{"compound": "yttrium scandate", "space_group": "P3m1", "system": "using the LaScO3 cell parameters", "method": "PBE", "me* [m_e]": 1.00}
{"compound": "SnGeSi2O8", "space_group": "Cmm2", "system": "-3% biaxial strain in (001), no Poisson relaxation", "method": "PBE", "me* [m_e]": 0.31}
{"compound": "TiGeO4", "space_group": "Pmmm", "system": "uniaxial strain ∥ [100]: -2%", "method": "GLLB-SC", "me* [m_e]": 0.57}
{"compound": "scandium niobate", "space_group": "P-4m2", "method": "PBEsol", "remark": "doubtful", "me* [m_e]": 0.61}